When a Zn atom (with a share of the trapped electrons; neighbours O at 1.93 and 1.96 Å; H at 2.05 Å; nearest metal Zn at 2.35 Å; 1.82 Å from the defect) at an O vacancy with one H 2.6 Å away (charge -1; as H on metal; the missing O was bonded to 1 Ga and 2 Zn; the metals nearest to the vacant site are Zn at 1.4 Å, Zn at 1.5 Å, Zn at 1.8 Å, Ga at 2.5 Å and Zn at 2.9 Å) in amorphous Ga-Zn oxide (Ga:Zn = 1:5) is calculated with r2SCAN ΔSCF (remark: not checked against measurements; a learned potential made the glass; it may ionize in a larger cell; metals trap two of the electrons, and in HSE06 such forms are almost never as stable as charge +1; without the cell's charged background, about 0.2 eV higher per unit of positive charge), the Zn 2p XPS binding energy shift vs. the mean over Zn atoms in the defect-free film is 0.29 eV.
We ran B2GP-PLYP-D3(BJ)//ωB97X-D3(BJ) on the gas-phase dissociative ionization e⁻ + NbPhCl4 → NbPhCl3⁺ + Cl + 2 e⁻ (remark: not checked against measurements) and found that its 0 K thermochemical threshold energy is 10.12 eV.
We ran r2SCAN ΔSCF on r2SCAN+rVV10 geometries on a C atom (bonded to F and 2 C, and to Al of the surface) of intact adsorbed hexafluorobutadiene on bare AlN(10-10) (coverage 1.08 per nm²) (remark: not checked against measurements; at best metastable, as a reacted form is lower) and found that its C 1s ΔBE relative to C bonded to 2 C and F in the isolated gas-phase C4F6 molecule is -2.78 eV, its initial-state part of the C 1s shift (relative to C bonded to 2 C and F in gaseous C4F6) is -1.15 eV and its final-state (screening) part of the C 1s shift (relative to C bonded to 2 C and F in gaseous C4F6) is -1.63 eV.
When an H atom (of a hydroxyl; nearest O at 0.969 and 2.44 Å; its O has Zn at 2.05 Å (which has 4 O), Zn at 2.10 Å (5 O), In at 2.30 Å (6 O)) at interstitial H (charge +1; as a hydroxyl; nearest metals Zn at 2.4 Å, Zn at 2.5 Å, Zn at 2.6 Å, Zn at 2.7 Å and In at 2.7 Å) in amorphous ternary oxide containing indium and zinc in a mole ratio of 1 to 2 is calculated with HSE06 on r2SCAN geometries (remark: such values missed their lab check, which had only other elements; a learned potential made the glass), the NQCC C_Q for ²H is 0.297 MHz and the EFG asymmetry parameter η is 0.02.
When a 6-atom Rh cluster on α-cristobalite SiO2(101) with 4.9 NH2 per nm² (lowest form found, unreacted with the surface) is calculated with GGA-PBEsol (remark: the same calculation in r2SCAN+rVV10 missed its lab check; may include a change of the surface itself; includes a change of depth between the clusters; rests on an intact structure that is metastable against reacting with the surface; the program warned about an electronic state; the surface is metastable, as it has a lower form), the E_frag (4 + 2 atoms, fragments adsorbed) is 1.26 eV.
When a polar Pca2_1 HfO2(001) slab between the (0001) faces of two ruthenium electrodes shorted together (8 cation planes thick, hcp Ru strained to fit the film, abrupt single-domain model, polarization counted from cubic fluorite, polarized from bottom to top, with one O moved from the film's outermost layer into the electrode at the top interface, one per 79 Å², neutral cell, planes counted from the interface that the polarization points away from) is calculated with r2SCAN+rVV10 (remark: not checked against measurements; the electrode is strained by up to 6.4%), the DOS at the Fermi level in cation layer 7 is 0.0069 per eV per cation and the DOS at the Fermi level in cation layer 8 is 0.14 per eV per cation.
When a Si dangling bond (backed by two Si and one O) with added H near the interface of Al-doped HfO2/SiO2 on Si(001) (0.5 Å deep in Si, interface 4, bottom Si(001)/SiO2 interface) is calculated with r2SCAN meta-GGA (remark: one site in one model; a lower structure may be missing; the same calculation in HSE06 missed its lab check), the energy change on passivation, with atoms exchanged with H2 molecules and the Fermi level at the centre of the silicon band gap (negative if energy is released) is -1.33 eV.
We ran GGA-PBEsol on Fe (Im-3m) (shear plane (110), shear direction [001], remaining stresses zero) (remark: functionals differ widely for this metal) and found that its shear force per unit deformed area at 1.4% shear strain is 1.86 GPa, its shear force per unit deformed area at 3.5% shear strain is 4.54 GPa, its shear force per unit deformed area at 7% shear strain is 8.54 GPa, its shear force per unit deformed area at 10.5% shear strain is 11.3 GPa, its shear force per unit deformed area at 14% shear strain is 13.8 GPa and its shear force per unit deformed area at 17.5% shear strain is 16.4 GPa.
When the reaction SiH3N(CH3)2* → SiH2N(CH3)2* + H* on Si-terminated MnP-type RhSi(011) (axes b < a < c) precovered with 3.8 CH2CHCH2 per nm² (1.58 nm² cell) is calculated with RPBE//rev-vdW-DF2 (remark: the layer has a lower arrangement that the search missed; the layer rearranges into a higher form than its reference, and a lower one may exist; any barrier to entering the layer is left out), the transition-state energy referenced to the vapor-phase reactant is 0.31 eV.
We ran RPBE//rev-vdW-DF2 on Si2H6* + Cl* → SiH3SiH2* + HCl* on the Si-terminated TiSi(210) surface (b < c < a) (remark: an adsorbate has partly split; only an estimate, as no saddle converged) and found that its E_TS − E_IS, with the reactants adsorbed separately as the initial state is 1.31 eV.
We ran harmonic transition-state theory on RPBE//rev-vdW-DF2 on the reaction SiH* → H* + Si* on Si-terminated Mo3Si(110) precovered with 4.4 Cl per nm² (1.35 nm² surface supercell) and found that its log10 k_f(200 °C) in s⁻¹ is 8.5, its log10 k_f(300 °C) in s⁻¹ is 9.4, its log10 k_f(400 °C) in s⁻¹ is 10.0 and its log10 of the backward rate constant in site⁻¹ s⁻¹ at 300 °C and unit coverages is 11.0.
When the ligand transfer Cl* + Hacnac → acnac* + HCl (acnac = 4-iminopent-2-en-2-olate), which hands acnac to a top Cu atom (originally bonded to 3 Cl) on CuCl surface with (110) orientation (surface unit cell of 1.60 nm²) is calculated with RPBE//r2SCAN+rVV10 (remark: not checked against measurements; the product has a lower form; the whole slab distorted, so it may not be the real surface), the reaction energy from the separated reactants to the separated products is 1.73 eV.